Crystal & Space group & System & Theory & Remark & Result \\
\hline
GaAs (gallium arsenide) & F-43m & under (111)[11-2] shear, all other stress components relaxed & RPBE & the same calculation in r2SCAN missed its lab check & ideal shear strength (first peak of the true stress) 5.26 GPa \\
clean W(110) & - & reaction HfCp2Me2 → Hf(C5H5)2Me* + Me* (HfCp2Me2 = bis(cyclopentadienyl)dimethylhafnium) at a full inhibitor layer of butanal (bound by butanal → C4H7O* + ½ H2; 4.0 per nm²), A = 1.48 nm² per cell & optB88-vdW//r2SCAN+rVV10 & not checked against measurements; other bonds change too; the inhibitors move aside, over an unknown barrier; the top may be a constrained point on the way into the layer & transition-state energy (relative to the separated reactants) -0.37 eV; shift of the transition-state energy by the inhibitor (inhibited less uninhibited surface, each at its best site) 1.19 eV \\
P42/nmc tetragonal Hf$_{0.5}$Zr$_{0.5}$O$_{2}$, Tm on 18.8% of cation sites, compensating O vacancies on 4.69% of O sites & - & stress-free, Hf$_{13}$Zr$_{13}$Tm$_{6}$O$_{61}$ SQS supercell, one configuration & r²SCAN & not checked against measurements; nearer to cubic than to tetragonal & mean optical permittivity 4.73 \\
HfO2 & Pca21 & vacancy of O, charge +1, spin 1/2, on the O site with 3 Hf at a mean 2.10 Å, about C1 symmetry, nucleus: Hf with 6 O at 2.10 to 2.20 Å, with the most spin & DD-PBE0 on HSE06 geometries & the electron may be partly the host's own & net spin on the atom (in its Voronoi cell) 0.252 electrons \\